Simulation summary

formula, system, functional, remark, "transition-state destabilisation relative to the clean surface, both energies referenced to the gas (positive = less stable) [eV]"
surface reaction H₂O* → OH* + H* over Ir(111) in the presence of 3.1 adsorbed acac groups per nm², "1.61 nm² cell, acac: acetylacetonate", r2SCAN+rVV10//rev-vdW-DF2, "the same calculation in rev-vdW-DF2 missed its lab check on clean surfaces' barriers; the layer has a lower arrangement that the search missed; the barrier may be too high, as the path starts above the reactants' lowest state; counts from the reactant's rearranged layer; the top may be too high, as its layer is in a higher form than the reactant's; the search may have missed a lower arrangement of the layer; the clean surface's cell may differ in width", -0.29
the reaction SiH3Cl* → SiH3* + Cl* on Si-terminated tetragonal MoSi2(112) precovered with 3.6 (Cp) per nm², 1.65 nm² cell, rev-vdW-DF2, "this method missed its lab check on clean surfaces' barriers; the barrier may be too high, as the path starts above the reactants' lowest state; the layer rearranges into a higher form than its reference, and a lower one may exist; the search may have missed a lower arrangement of the layer; the clean surface's cell may differ in width", 0.94
SiH₃Cl(a) → SiH₃(a) + Cl(a) on Si-terminated t-WSi₂(112) predosed to a coverage of 6.4 Br atoms/nm², 1.24 nm² cell, optB88-vdW//rev-vdW-DF2, "the same calculation in rev-vdW-DF2 missed its lab check on clean surfaces' barriers; the layer has a lower arrangement that the search missed; the surface itself rearranges; the layer rearranges into a higher form than its reference, and a lower one may exist; it binds differently on the clean surface", 1.42
reaction Rh(acac)(cod)* → Rh(cod)* + acac* on Rh(111) precovered with 2.5 CH3 per nm², "1.57 nm² cell, acac: acetylacetonate, cod: 1,5-cyclooctadiene", r2SCAN+rVV10//rev-vdW-DF2, "the same calculation in rev-vdW-DF2 missed its lab check on clean surfaces' barriers; the layer rearranges into a higher form than its reference, and a lower one may exist; the search may have missed a lower arrangement of the layer; DFT didn't follow the whole path; the slab's lower magnetic state isn't used; the clean surface's value is doubtful", 0.52
reaction Al(CH₃)F* → Al(CH₃)* + F* on Al/Rh-terminated RhAl(110) precovered with 6.9 Al(CH₃) per nm², 1.01 nm² cell, r2SCAN+rVV10//rev-vdW-DF2, "the same calculation in rev-vdW-DF2 missed its lab check on clean surfaces' barriers; the saddle has no imaginary mode on a rigid slab; the surface itself rearranges; the layer rearranges into a higher form than its reference, and a lower one may exist", 2.36
decomposition (CH₃)₂NNH₂* → N(CH₃)₂* + NH₂* at 2.3 (Cp) nm⁻² precoverage on Mo(110), 1.75 nm² cell, rev-vdW-DF2, this method missed its lab check on clean surfaces' barriers; the clean surface's cell may differ in width, 0.51
reaction Pt(CH2CHCH2)2* → Pt(CH2CHCH2)* + CH2CHCH2* on Si-terminated PtSi(011) (axes b < a < c) precovered with 3.8 N(CH3)2 per nm², 1.58 nm² cell, r2SCAN+rVV10//rev-vdW-DF2, the same calculation in rev-vdW-DF2 missed its lab check on clean surfaces' barriers; it binds differently on the clean surface, 1.77
dissociation of adsorbed Si₃H₈ into SiH₃SiHSiH₃* and H* on the Co/Si-terminated (100) surface of CoSi at an EtCp precoverage of 1.9 nm⁻², 1.56 nm² cell, r2SCAN+rVV10//rev-vdW-DF2, "the same calculation in rev-vdW-DF2 missed its lab check on clean surfaces' barriers; the barrier may be too high, as the path starts above the reactants' lowest state; the slab's lower magnetic state isn't used; the clean surface's cell may differ in width; the clean surface's value is doubtful", 0.87
reaction H2* → 2 H* on Si-terminated CoSi2(111) precovered with 10.8 H per nm², 1.12 nm² cell, r2SCAN+rVV10//rev-vdW-DF2, the same calculation in rev-vdW-DF2 missed its lab check on clean surfaces' barriers; the clean surface's value is doubtful; it binds differently on the clean surface, 0.39
the reaction TiCpCl3* → Ti(cyclo[CCHCHCHCH])Cl3* + H* on Al-terminated Al3Ti(110) precovered with 17.1 H per nm², 1.4 nm² cell, RPBE//rev-vdW-DF2, "the surface itself rearranges; the layer rearranges into a higher form than its reference, and a lower one may exist; the search may have missed a lower arrangement of the layer", 0.01
the reaction SiH3Cl* → SiH2Cl* + H* on Ni/Si-terminated NiSi(111) precovered with 2.6 PF3 per nm², 1.16 nm² cell, r2SCAN+rVV10//rev-vdW-DF2, the same calculation in rev-vdW-DF2 missed its lab check on clean surfaces' barriers; the clean surface's value is doubtful, 0.29
reaction Ni(CH2CHCH2)(Cp)* → Ni(CH2CHCH)(Cp)* + H* on Al/Ni-terminated NiAl(110) precovered with 3.0 (Cp) per nm², 1.64 nm² cell, rev-vdW-DF2, "this method missed its lab check on clean surfaces' barriers; the barrier may be too high, as the path starts above the reactants' lowest state; the clean surface was searched harder than the layer; the clean surface's cell may differ in width", 0.78